Crystal & Space group & Case & Theory & Remark & Result \\
\hline
Cu$_4$MnS$_7$Si$_2$ & P1 & - & HLE17 & - & maximum local spin moment 4.453 Bohr magnetons \\
wurtzite MgSe & P6$_3$mc & C on the Se site, site fraction 1/24 & HSE06 hybrid DFT & doubtful: differences from other cells or methods may come from unequal k-meshes, smearings or other settings & maximum local spin moment 0.713 Bohr magnetons \\
CrFeO$_6$Sr$_4$ & C2/m & - & DFT (PBEsol) & not the ground state & maximum local spin moment 2.953 Bohr magnetons \\
VIn2AlO6 & R3 & - & EV93 & - & maximum local spin moment 1.850 Bohr magnetons \\
CaCoF$_4$ & I4$_1$/a & - & DFT-LDA & - & maximum local spin moment 2.737 Bohr magnetons \\
CoPd7 & Fm-3m & neutral Pd vacancy (next to 12 Pd), 32-atom cell & r2SCAN meta-GGA & - & maximum local spin moment 2.419 Bohr magnetons \\
BiCl$_6$CsMn & P312 & neutral vacant Cl site, periodic cell with 27 atoms & HSE06 hybrid DFT & - & maximum local spin moment 4.608 Bohr magnetons \\
AsGa$_9$In$_{15}$Se$_{11}$Te$_{12}$ & P31m & - & rVV10 & doubtful & maximum local spin moment 0.058 Bohr magnetons \\
HfIn$_2$MnS$_6$Ti & C2 & - & r2SCAN meta-GGA & - & maximum local spin moment 4.333 Bohr magnetons; E$_{mix}$ (ref. In$_2$MnHf$_2$S$_6$ and In$_2$MnTi$_2$S$_6$, both C2/m) 3.977 meV/atom \\
Fe$_7$GaN$_2$ & Fm-3m & - & HSE06 hybrid DFT & - & maximum local spin moment 3.107 Bohr magnetons \\
Cr$_5$NaSe$_8$ & C2/m & - & SCAN+rVV10 & - & maximum local spin moment 3.116 Bohr magnetons \\
(100)-oriented CCl$_2$Eu$_2$N$_2$ surface & C2/m & 9.4-Å-thick slab & LDA+U & - & maximum local spin moment 6.757 Bohr magnetons \\
CoCuGaO$_4$ & Imma & Pb on the Co site, site fraction 1/4 & r2SCAN meta-GGA & not the ground state & maximum local spin moment 2.762 Bohr magnetons \\
(10-10)-oriented CeLi$_3$Sb$_2$ surface & P-3m1 & 3.9-Å-thick slab & PBEsol+SOC & - & maximum local spin moment 0.644 Bohr magnetons; maximum absolute site-resolved orbital moment m$_{orb}$ 0.883 Bohr magnetons \\
Ti2MnTe6 & P-3m1 & - & HSE06 hybrid DFT & - & maximum local spin moment 3.879 Bohr magnetons \\
CuGdO$_2$ & P6$_3$/mmc & Zr on the Gd site, site fraction 1/8 & HSE06 hybrid DFT & doubtful & maximum local spin moment 6.860 Bohr magnetons \\
double perovskite Ca$_2$FeO$_6$Os & - & - & r2SCAN meta-GGA & doubtful: the moment doesn't fit the electron count, so bands are partly filled on this k-mesh & maximum local spin moment 4.031 Bohr magnetons \\
(001)-oriented CrGe$_2$LiO$_6$ surface & C2/c & 5.1-Å-thick slab & DFT (PBEsol) & - & maximum local spin moment 2.334 Bohr magnetons \\
(10-10)-oriented MnSe surface & P6$_3$mc & 10.8-Å-thick slab & SCAN+rVV10 & not the ground state & maximum local spin moment 4.502 Bohr magnetons \\
FOV & Pnma & - & r2SCAN+D3(BJ)-ATM & - & maximum local spin moment 1.699 Bohr magnetons \\
Föppl-structure LiO & - & Cr on the Li site (site 1 of 2), site fraction 1/36 & r2SCAN meta-GGA & - & maximum local spin moment 2.072 Bohr magnetons \\
Cl$_2$H$_4$MnO$_2$ & C2/m & - & r2SCAN+D3(BJ) & not the ground state & maximum local spin moment 4.548 Bohr magnetons \\
(010)-oriented Li$_2$NiO$_3$ surface & C2/m & 8.4-Å-thick slab & DFT (PBEsol) & - & maximum local spin moment 0.941 Bohr magnetons \\
(11-20)-oriented FeINaO$_6$ surface & P312 & 7.5-Å-thick slab & vdW-DF2 & - & maximum local spin moment 1.663 Bohr magnetons \\